PdRh6Cr2 (C2/m) by r²SCAN → formation energy -0.07 eV/atom
La6P2Te3S (C2/m) by r2SCAN+rVV10 → formation energy -2.00 eV/atom
V2ZnBa2O8 (P2_1/c) by r²SCAN → formation energy -2.84 eV/atom
NbPdGa2 (P4/mmm) by r²SCAN → formation energy -0.45 eV/atom
BiRuSc4 (C2/c) by r²SCAN → formation energy -0.53 eV/atom
PdSrO2 (Cmcm) by r²SCAN → formation energy -1.77 eV/atom
ordered Hf0.5Zr1.5Cu (P4/mmm) by r²SCAN → formation energy -0.08 eV/atom
SrEu(CN2)I2 (Cm) by r²SCAN → formation energy -1.38 eV/atom
Mn8O10Cl3 (P1) by r2SCAN+U → formation energy -1.94 eV/atom
Ag3ZnCr8Se16 (R3m) by r²SCAN → formation energy -0.70 eV/atom
Sc5O6 (C2/m) by r²SCAN → formation energy -3.42 eV/atom
RhGa2Ge (Cmcm) by r²SCAN → formation energy -0.30 eV/atom
ReK3S4 (Cmc2_1) by r2SCAN+rVV10 → formation energy -1.03 eV/atom
ZrIrPd2 (P4/mmm) by r²SCAN → formation energy -0.75 eV/atom
C32H26CuN8O10 (P-1) by r2SCAN+rVV10 → formation energy -0.27 eV/atom
TiFe2Bi2PbO9 (Cmm2) by r2SCAN+U → formation energy -1.86 eV/atom